Simulation summary

formula & symmetry & method & result \\
\hline
monoclinic C$_{14}$H$_{17}$NO$_{2}$ & P2$_{1}$ & r2SCAN+rVV10 & mean Bader basin volume (C) 9.1 Å³; mean Bader basin volume (H) 6.7 Å³; mean Bader basin volume (O) 16.4 Å³; mean Bader basin volume (N) 10.7 Å³ \\
orthorhombic Sc$_{2}$ZnAl$_{3}$ & Fmmm & r2SCAN & mean Bader basin volume (Sc) 12.2 Å³; mean Bader basin volume (Zn) 23.6 Å³; mean Bader basin volume (Al) 19.9 Å³ \\
Na3Pu2SbTe6 & C2/m & r2SCAN+rVV10 & mean Bader basin volume (Na) 10.2 Å³; mean Bader basin volume (Pu) 23.4 Å³; mean Bader basin volume (Sb) 24.9 Å³; mean Bader basin volume (Te) 47.1 Å³ \\
cubic BaSrSn$_{4}$ & F-43m & r2SCAN & mean Bader basin volume (Ba) 29.7 Å³; mean Bader basin volume (Sr) 22.9 Å³; mean Bader basin volume (Sn) 34.6 Å³ \\
orthorhombic RbTl$_{2}$NbO$_{4}$ & Pmn2$_{1}$ & r2SCAN+rVV10 & mean Bader basin volume (Rb) 25.5 Å³; mean Bader basin volume (Tl) 33.3 Å³; mean Bader basin volume (Nb) 11.9 Å³; mean Bader basin volume (O) 17.7 Å³ \\
trigonal LaMgPt$_{2}$Ga$_{2}$ & P-3m1 & r2SCAN & mean Bader basin volume (La) 22.2 Å³; mean Bader basin volume (Mg) 5.6 Å³; mean Bader basin volume (Pt) 28.3 Å³; mean Bader basin volume (Ga) 16.7 Å³ \\
Sc2W4Si5 & Ibam & r2SCAN & mean Bader basin volume (Sc) 10.3 Å³; mean Bader basin volume (W) 16.9 Å³; mean Bader basin volume (Si) 15.8 Å³ \\
orthorhombic Fr$_{2}$FeS$_{2}$ & Ibam & r2SCAN+rVV10 & mean Bader basin volume (Fr) 41.5 Å³; mean Bader basin volume (Fe) 12.6 Å³; mean Bader basin volume (S) 33.3 Å³ \\
monoclinic Pd$_{8}$ZnSi$_{2}$ & C2/m & r2SCAN & mean Bader basin volume (Pd) 16.2 Å³; mean Bader basin volume (Zn) 11.9 Å³; mean Bader basin volume (Si) 9.5 Å³ \\
orthorhombic Ba$_{3}$GaSb$_{3}$ & Pnma & r2SCAN+rVV10 & mean Bader basin volume (Ba) 31.0 Å³; mean Bader basin volume (Ga) 18.9 Å³; mean Bader basin volume (Sb) 52.0 Å³ \\
monoclinic CsYGeSe$_{3}$ & P2$_{1}$/m & r2SCAN+rVV10 & mean Bader basin volume (Cs) 37.4 Å³; mean Bader basin volume (Y) 15.0 Å³; mean Bader basin volume (Ge) 19.7 Å³; mean Bader basin volume (Se) 37.7 Å³ \\
monoclinic Cs$_{2}$BeBr$_{4}$ & P2$_{1}$/m & r2SCAN+rVV10 & mean Bader basin volume (Cs) 38.6 Å³; mean Bader basin volume (Be) 2.1 Å³; mean Bader basin volume (Br) 41.6 Å³ \\
C12H12Ag2N8Zn & P-421c & r2SCAN+rVV10 & mean Bader basin volume (Ag) 24.9 Å³; mean Bader basin volume (Zn) 12.0 Å³; mean Bader basin volume (C) 10.6 Å³; mean Bader basin volume (N) 13.8 Å³; mean Bader basin volume (H) 6.5 Å³ \\
orthorhombic Y$_{4}$RuSe$_{3}$ & Cmmm & r2SCAN & mean Bader basin volume (Y) 16.1 Å³; mean Bader basin volume (Ru) 33.4 Å³; mean Bader basin volume (Se) 32.6 Å³ \\
Rb2PoCl6 & Fm-3m & r2SCAN+rVV10 & mean Bader basin volume (Rb) 28.9 Å³; mean Bader basin volume (Po) 18.0 Å³; mean Bader basin volume (Cl) 32.2 Å³ \\
tetragonal Ga$_{2}$Al & P4/mmm & r2SCAN & mean Bader basin volume (Ga) 20.6 Å³; mean Bader basin volume (Al) 12.2 Å³ \\